Computed values

CrAl6 (Cmcm) was studied in r²SCAN (remark: metallic, and in good metals electrons carry most of the heat), where its Pugh's ratio B/G equals 1.65, its longitudinal speed of sound equals 7.18 km/s, its transverse elastic wave velocity vt equals 4.15 km/s, its vm equals 4.61 km/s, its Debye temperature (ΘD) equals 548 K and its minimum phonon thermal conductivity equals 1.4 W/(m K).
Within r²SCAN, La3ZnN3 (P4/mmm) (remark: metallic, and in good metals electrons carry most of the heat) is found to have a Pugh's ratio B/G of 1.81, a longitudinal speed of sound of 5.37 km/s, a transverse elastic wave velocity vt of 3.03 km/s, a vm of 3.37 km/s, a Debye temperature (ΘD) of 381 K and a minimum phonon thermal conductivity of 0.92 W/(m K).
Within r²SCAN, InGa3N4 (P-43m) is found to have a Pugh's ratio B/G of 1.95, a longitudinal speed of sound of 6.87 km/s, a transverse elastic wave velocity vt of 3.79 km/s, a vm of 4.23 km/s, a Debye temperature (ΘD) of 544 K and a minimum phonon thermal conductivity of 1.5 W/(m K).
CdSO4·H2O (P21/c) was studied in r²SCAN, where its Pugh's ratio B/G equals 1.99, its longitudinal speed of sound equals 4.21 km/s, its transverse elastic wave velocity vt equals 2.31 km/s, its vm equals 2.58 km/s, its Debye temperature (ΘD) equals 346 K and its minimum phonon thermal conductivity equals 1.0 W/(m K).
Within r2SCAN+U, BiFeO4 (Cmmm) is found to have a Pugh's ratio B/G of 2.17, a longitudinal speed of sound of 6.16 km/s, a transverse elastic wave velocity vt of 3.29 km/s, a vm of 3.67 km/s, a Debye temperature (ΘD) of 476 K and a minimum phonon thermal conductivity of 1.3 W/(m K).
Within r²SCAN, NbAsTe (Immm) (remark: metallic, and in good metals electrons carry most of the heat) is found to have a Pugh's ratio B/G of 1.68, a longitudinal speed of sound of 4.73 km/s, a transverse elastic wave velocity vt of 2.72 km/s, a vm of 3.03 km/s, a Debye temperature (ΘD) of 325 K and a minimum phonon thermal conductivity of 0.74 W/(m K).
Within r²SCAN, silver sulphide (Cmcm) is found to have a Pugh's ratio B/G of 3.84, a longitudinal speed of sound of 2.68 km/s, a transverse elastic wave velocity vt of 1.18 km/s, a vm of 1.33 km/s, a Debye temperature (ΘD) of 145 K and a minimum phonon thermal conductivity of 0.38 W/(m K). In the lab, Ag2S (α, monoclinic, P21/c) shows a Debye temperature of 70 K.
CaFe2O4-type NaMn2O4 was studied in r2SCAN+U, where its Pugh's ratio B/G equals 1.61, its longitudinal speed of sound equals 6.87 km/s, its transverse elastic wave velocity vt equals 4.01 km/s, its vm equals 4.44 km/s, its Debye temperature (ΘD) equals 611 K and its minimum phonon thermal conductivity equals 1.8 W/(m K).